First-principles data

- wurtzite CoO(0001) with 5.7 bridging OH per nm² (a model of cobalt's native oxide), reaction [C6H6N]* + Ru(EtCp)2 → EtCp* + [C6H6N]Ru(EtCp) (Ru(EtCp)2 = bis(ethylcyclopentadienyl)ruthenium) at a full inhibitor layer of aniline (bound by aniline + OH* → C6H6N* + H2O; 3.6 per nm²), less one molecule per cell,, 1.40 nm² cell: rev-vdW-DF2//r2SCAN+rVV10 (remark: not checked against measurements; this method nearly closes the oxide's gap) reaction energy between isolated reactants and isolated products 2.54 eV
- clean (110) facet of W, W(CO)6 adsorbed on a full inhibitor layer of butanethiol (bound by BuSH → C4H9S* + ½ H2; 6.1 per nm²), less one molecule per cell,, at a gas pressure of 10 Pa, in a 1.48 nm² simulation cell: transition-state theory on r2SCAN+rVV10 (remark: not checked against measurements; the reference layer relaxed to a lower form; with estimated vibrations) lg θ$_{eq}$ for molecular adsorption at 250 °C, with no reactions considered -8.1
- clean TiN(100) surface, bis(ethylcyclopentadienyl)ruthenium adsorbed on a full inhibitor layer of 1,3-diisopropylimidazol-2-ylidene (bound by IiPr → C9H15N2* + ½ H2; 1.7 per nm²), lateral cell area: 1.78 nm²: rev-vdW-DF2//r2SCAN+rVV10 (remark: not checked against measurements) adsorption energy of the intact molecule, negative when bound -0.82 eV
- clean (0001) facet of Ru, reaction HfCp2Me2 → C12H15Hf* + H* (by C-H scission; HfCp2Me2 = bis(cyclopentadienyl)dimethylhafnium) at a full inhibitor layer of trimethoxy(propyl)silane (bound by Si(nPr)(OMe)3 → SiC6H15O3* + ½ H2; 1.9 per nm²), lateral cell area: 1.57 nm²: r2SCAN+rVV10 (remark: an unconfirmed saddle; the inhibitors move aside, over an unknown barrier) reacting C–H bond distance at the saddle point 1.52 Å, reacting H–Ru bond distance at the saddle point 1.66 Å, reacting C–Ru bond distance at the saddle point 2.07 Å